## wurtzite aluminium nitride (P63mc), S_N–S_N center, charge -1, spin 1/2, about Cs symmetry, nucleus: Al with 4 N at 1.88 to 1.91 Å, 3.27 Å from the atom with the most spin
r2SCAN on HSE06 geometries results
remark: the isotropic part lacks core polarization
isotropic ²⁷Al HFCC: 37.9 MHz
b(²⁷Al) = (A_∥ − A_iso)/2: 1.45 MHz

## theta-aluminum(III) oxide (C2/m), H_i–Ga_Al center, charge 0, spin 1/2, on the Al site with 4 O at a mean 1.77 Å, about C1 symmetry, nucleus: Al with 6 O at 1.82 to 2.02 Å, 4.32 Å from the atom with the most spin
PBEsol on HSE06 geometries results
remark: this charge is never the stable one; the isotropic part lacks core polarization
isotropic ²⁷Al HFCC: 23.7 MHz
b(²⁷Al) = (A_∥ − A_iso)/2: 1.55 MHz